Computed values

lanthanum lutetium aluminum oxide (LaLuAl<sub>2</sub>O<sub>6</sub>) (P-3m1), under 3 GPa pressure by mBJ → theoretical band gap 4.55 eV